Calculated properties

Within DFT (r2SCAN), an O atom (bonded to 1 In, 1 Ga and 1 Zn; 3.29 Å from the defect) at interstitial H (charge +1; as a hydroxyl; nearest metals Zn at 2.6 Å, In at 2.7 Å, In at 2.8 Å, Ga at 3.2 Å and Ga at 3.2 Å) in low-density amorphous InGaZnO4 (5.53 g/cm³) (remark: such values missed their lab check; a learned potential made the glass; includes a lasting rearrangement of the glass) is found to have a ¹⁷O quadrupolar coupling constant C_Q of 3.65 MHz and an asymmetry ηQ of the quadrupole coupling tensor of 0.66.